MgScPtZn [F-43m] by HSE => ΔEf -0.8 eV atom⁻¹
Mg₂Zn₃CdSe₄Te₂ [P1] by MACE-MPA-0+D3(BJ) (machine-learned potential) => ΔEf -0.7 eV atom⁻¹
Ta2VN3 [P63/mmc] by HSE => N(E) within ~0.4 eV of EF 0.253 states/eV per atom
Ge₂STe [Cm], (001)-plane biaxial strain: -1% by mTASK => calculated direct gap Eg,dir 0.751 eV
Cs₂AuBr [R3m] by PET-MAD-S 1.6 (machine-learned potential) => Voigt–Reuss–Hill shear modulus 5.27 GPa, E_Hill 13.45 GPa, elastic modulus C11 14.60 GPa, elastic modulus C12 7.20 GPa, elastic modulus C13 7.03 GPa, elastic modulus C33 19.18 GPa
Ga₂STe₂ [I4₁md], at the lattice parameters of In₂STe₂ by AM05 => calculated direct gap Eg,dir 0.505 eV
Mn2RuAl3 [P4/mmm] by GGA-PBEsol => aggregate shear-wave velocity VS 3.530 km s⁻¹, Debye temperature (elastic) 501.3 K
CaYAgTe₃ [Cmcm] by PET-OMAD-S+D3(BJ) (machine-learned potential) => ΔEf -1.2 eV atom⁻¹
SrRu₂GeP [I4mm] by r²SCAN => volume 18 Å³/atom
Zr2LiAu [P4/mmm] by MS-PBEl => ΔEf -0.3 eV atom⁻¹
SrCaSn₂Te₂S₂ [P2/m] by GGA-PBEsol => volume 29 Å³/atom
Ti₂Ni₂InSb [I-42d] by HSE => a-axis lattice constant 5.879 Å, c-axis length 11.78 Å, D_calc 7.337 g/cm³, average nearest-neighbor distance 2.532 Å, avg. distance from Sb to its 4 NNs 2.511 Å
MoRhPt₂Al₄ [P4mm] by r2SCAN+SOC => calculated band gap 0.0 eV
Mg₃Pt₂ZnGa₃ [P-62m] by GAM => volume 17 Å³/atom
Ba₃MoO₆ [C2/m], (010)-plane biaxial strain: +1% by r²SCAN => static dielectric constant 37
SnSe [I4/m] by r2SCAN+rVV10 => ΔEf -0.4 eV atom⁻¹ [observed: SnSe (Pnma): formation enthalpy = -88.7 kJ/mol (298.15 K)]
KCO₃ [R-3c] by HISS => softest optical mode frequency at q = 0 (negative if unstable) 65.05 cm^-1
NbTiMo4 [Cmmm] by r²SCAN => softest optical mode frequency at q = 0 (negative if unstable) 191.8 cm^-1
Pb₄SSe₂Te [P2/m], (001)-plane biaxial strain: +1.6% by PET-OMat-S (machine-learned potential) => volume 31 Å³/atom
In2GaAl3As6 [P-4m2] by PET-OMAD-S+D3(BJ) (machine-learned potential) => volume 24 Å³/atom
Ca₄SeS₂Te [Pmmm] by GGA-PBEsol (remark: without LO-TO splitting) => highest-frequency Γ mode without LO–TO splitting 265 cm^-1
PtAg3 [Pm-3m] by AM05 => volume 16 Å³/atom
Y₂ZrAl₆ [P6/mmm] by GGA-PBEsol => volume 19 Å³/atom
MoCl6 [P-31m] by rSCAN => calculated band gap 1.2 eV